Compound; Space group; System; Method; Remark; Isotropic ³⁵Cl hyperfine coupling a [MHz]; Axial ³⁵Cl hyperfine coupling b (A∥ = a + 2b) [MHz]
cubic Y2O3; Ia-3; Cl on O's site, charge -1, spin 1, about C1 symmetry, nucleus: Cl with 4 Y at 2.54 to 2.75 Å and 2 O at 2.90 Å, part of the defect, 2.66 Å from the atom with the most spin; PBEsol on HSE06 geometries; "the isotropic part lacks core polarization; in a test radical the isotropic part was over 25% off the all-electron value"; 7.93; 0.41